According to PBEsol, NbMoCN (C2, No. 5) (-3% biaxial strain in the (001) plane, other dimensions held) has an average nearest-neighbor distance ⟨dNN⟩ of 2.129 Å, a shortest C–neighbor distance in the first coordination shell of 2.130 Å and a maximum first-shell C–neighbour separation r_max of 2.215 Å.
According to PBEsol, ScBiMn2O6 (R3, No. 146) (+3.6% uniaxial strain along [0001], other dimensions held) has an average nearest-neighbor distance ⟨dNN⟩ of 2.030 Å, a shortest Sc–neighbor distance in the first coordination shell of 2.126 Å and a maximum first-shell Sc–neighbour separation r_max of 2.167 Å.
At the PBEsol level, TiTaC2 (R-3m) (on the lattice of HfTaC2) shows an average nearest-neighbor distance ⟨dNN⟩ of 2.257 Å and an average Ti-site bond length (6 nearest neighbors) of 2.257 Å.
According to rev-vdW-DF2, AlPbTe (R-3m, No. 166) (on the lattice of GaPbTe) has an average nearest-neighbor distance ⟨dNN⟩ of 2.736 Å and an average Al-site bond length (4 nearest neighbors) of 2.718 Å.
According to PBE, LaTiO3 (P3m1) (on the lattice of LaLuO3) has an average nearest-neighbor distance ⟨dNN⟩ of 2.159 Å and an average Ti-site bond length (4 nearest neighbors) of 2.103 Å.
At the r2SCAN level, TaP (I4_1md, No. 109) (-2.4% uniaxial strain along [100], other dimensions held) shows an average nearest-neighbor distance ⟨dNN⟩ of 2.507 Å, a shortest Ta–neighbor distance in the first coordination shell of 2.502 Å and a maximum first-shell Ta–neighbour separation r_max of 2.515 Å.
At the PBEsol level, Hf2Zr4CO5 (P3m1, No. 156) (on the lattice of Hf2Zr4CN5) shows an average nearest-neighbor distance ⟨dNN⟩ of 2.247 Å and an average O-site bond length (6 nearest neighbors) of 2.286 Å.
At the PBEsol level, WIn2B2 (Imm2, No. 44) (+1.12% shear strain between [100] and [010]) shows an average nearest-neighbor distance ⟨dNN⟩ of 2.105 Å, a shortest B–neighbor distance in the first coordination shell of 1.718 Å and a maximum first-shell B–neighbour separation r_max of 1.718 Å.
According to PBE, ordered W0.5Mo0.5 (Cmmm, No. 65) (+2% biaxial strain in the (010) plane, other dimensions held) has an average nearest-neighbor distance ⟨dNN⟩ of 2.768 Å, a shortest W–neighbor distance in the first coordination shell of 2.768 Å and a maximum first-shell W–neighbour separation r_max of 2.804 Å.
According to PBE, TaW (Cmmm, No. 65) (+3% uniaxial strain along [010], other dimensions held) has an average nearest-neighbor distance ⟨dNN⟩ of 2.793 Å, a shortest W–neighbor distance in the first coordination shell of 2.793 Å and a maximum first-shell W–neighbour separation r_max of 2.880 Å.
According to PBE, CePtSi2 (Cmcm) (+1% biaxial strain in the (100) plane, other dimensions held) has an average nearest-neighbor distance ⟨dNN⟩ of 2.621 Å, a shortest Si–neighbor distance in the first coordination shell of 2.435 Å and a maximum first-shell Si–neighbour separation r_max of 2.458 Å.
According to PBE, Ta2PSbS2 (Cm, No. 8) (+1.5% shear strain between [010] and [100]) has an average nearest-neighbor distance ⟨dNN⟩ of 2.514 Å, a shortest Sb–neighbor distance in the first coordination shell of 2.593 Å and a maximum first-shell Sb–neighbour separation r_max of 3.336 Å.
At the LDA level, MgZn2O3 (Cm, No. 8) (+1.6% biaxial strain in the (001) plane, other dimensions held) shows an average nearest-neighbor distance ⟨dNN⟩ of 1.971 Å, a shortest O–neighbor distance in the first coordination shell of 1.960 Å and a maximum first-shell O–neighbour separation r_max of 1.987 Å.
According to PBE, Si3N4 (I-43d) (on the lattice of Ge3N4) has an average nearest-neighbor distance ⟨dNN⟩ of 1.864 Å and an average Si-site bond length (4 nearest neighbors) of 1.864 Å.
According to PBE, a two-dimensional crystal of AlAs has an average nearest-neighbor distance ⟨dNN⟩ of 2.363 Å, a vertical height h between the lowest and highest atoms of 0.000 Å, an a of 4.093 Å and an average As-site bond length (3 nearest neighbors) of 2.363 Å.
At the PBE level, BaSnO2 (P4mm, No. 99) (-2.25% biaxial strain in the (001) plane, other dimensions held) shows an average nearest-neighbor distance ⟨dNN⟩ of 2.311 Å, a shortest Sn–neighbor distance in the first coordination shell of 2.206 Å and a maximum first-shell Sn–neighbour separation r_max of 2.206 Å.
According to PBEsol, Co3NiSiPb (P3m1, No. 156) (-1.5% uniaxial strain along [0001], other dimensions held) has an average nearest-neighbor distance ⟨dNN⟩ of 2.340 Å, a shortest Pb–neighbor distance in the first coordination shell of 2.600 Å and a maximum first-shell Pb–neighbour separation r_max of 3.152 Å.
According to PBEsol, δ2-MoN (+2.25% biaxial strain in the (0001) plane, other dimensions held) has an average nearest-neighbor distance ⟨dNN⟩ of 2.187 Å, a shortest N–neighbor distance in the first coordination shell of 2.187 Å and a maximum first-shell N–neighbour separation r_max of 2.187 Å.
At the LDA level, CsKMoF6 (F-43m, No. 216) (+2.4% uniaxial strain along [111], other dimensions held) shows an average nearest-neighbor distance ⟨dNN⟩ of 2.179 Å, a shortest F–neighbor distance in the first coordination shell of 1.944 Å and a maximum first-shell F–neighbour separation r_max of 1.945 Å.
According to PBEsol, Ta3CN2 (Imm2, No. 44) (+2.25% shear strain between [001] and [100]) has an average nearest-neighbor distance ⟨dNN⟩ of 2.082 Å, a shortest Ta–neighbor distance in the first coordination shell of 2.036 Å and a maximum first-shell Ta–neighbour separation r_max of 2.201 Å.
According to PBE, CoAuSi4 (R-3m, No. 166) (+1.6% biaxial strain in the (10-10) plane, other dimensions held) has an average nearest-neighbor distance ⟨dNN⟩ of 2.375 Å, a shortest Co–neighbor distance in the first coordination shell of 2.304 Å and a maximum first-shell Co–neighbour separation r_max of 2.397 Å.
At the r2SCAN level, D022 NbPd3 (+1.6% biaxial strain in the (100) plane, other dimensions held) shows an average nearest-neighbor distance ⟨dNN⟩ of 2.783 Å, a shortest Nb–neighbor distance in the first coordination shell of 2.783 Å and a maximum first-shell Nb–neighbour separation r_max of 2.849 Å.
According to PBE, Ti8C5 (R-3m) (-3.6% biaxial strain in the (0001) plane, other dimensions held) has an average nearest-neighbor distance ⟨dNN⟩ of 2.078 Å, a shortest C–neighbor distance in the first coordination shell of 2.072 Å and a maximum first-shell C–neighbour separation r_max of 2.114 Å.
According to PBE, GeSiCSn (Cm, No. 8) (+1.5% biaxial strain in the (100) plane, other dimensions held) has an average nearest-neighbor distance ⟨dNN⟩ of 2.097 Å, a shortest Ge–neighbor distance in the first coordination shell of 2.342 Å and a maximum first-shell Ge–neighbour separation r_max of 2.722 Å.
According to PBEsol, Cu3Pd3Sb2 (I-4m2, No. 119) (on the lattice of Pt3Pd3Sb2) has an average nearest-neighbor distance ⟨dNN⟩ of 2.754 Å and an average Cu-site bond length (12 nearest neighbors) of 2.830 Å.
According to PBEsol, Pb6C5 (C2/m, No. 12) (on the lattice of Sn6C5) has an average nearest-neighbor distance ⟨dNN⟩ of 2.375 Å and an average Pb-site bond length (5 nearest neighbors) of 2.393 Å.
According to PBE, Pt3Sb2Se2 (I213) (on the lattice of Pt3Bi2Se2) has an average nearest-neighbor distance ⟨dNN⟩ of 2.570 Å and an average Sb-site bond length (6 nearest neighbors) of 2.978 Å.
According to PBEsol, Na2TaNbO6 (R3, No. 146) (+1.5% shear strain between [1-100] and [0001]) has an average nearest-neighbor distance ⟨dNN⟩ of 1.996 Å, a shortest Ta–neighbor distance in the first coordination shell of 1.913 Å and a maximum first-shell Ta–neighbour separation r_max of 2.096 Å.
At the PBE level, Ag5CuSn2 (Pm, No. 6) (+3% biaxial strain in the (001) plane, other dimensions held) shows an average nearest-neighbor distance ⟨dNN⟩ of 2.942 Å, a shortest Ag–neighbor distance in the first coordination shell of 2.912 Å and a maximum first-shell Ag–neighbour separation r_max of 3.168 Å.
According to PBEsol, AgIn (P4/mmm, No. 123) (+1% biaxial strain in the (100) plane, other dimensions held) has an average nearest-neighbor distance ⟨dNN⟩ of 3.041 Å, a shortest Ag–neighbor distance in the first coordination shell of 3.041 Å and a maximum first-shell Ag–neighbour separation r_max of 3.107 Å.
According to PBE+D3(BJ), Ga4TeSe2S (R3m, No. 160) (+2.4% biaxial strain in the (0001) plane, other dimensions held) has an average nearest-neighbor distance ⟨dNN⟩ of 2.490 Å, a shortest Ga–neighbor distance in the first coordination shell of 2.444 Å and a maximum first-shell Ga–neighbour separation r_max of 2.631 Å.
At the PBE+D3(BJ) level, In3GaSe3S (P3m1, No. 156) (+3% biaxial strain in the (0001) plane, other dimensions held) shows an average nearest-neighbor distance ⟨dNN⟩ of 2.618 Å, a shortest In–neighbor distance in the first coordination shell of 2.576 Å and a maximum first-shell In–neighbour separation r_max of 2.806 Å.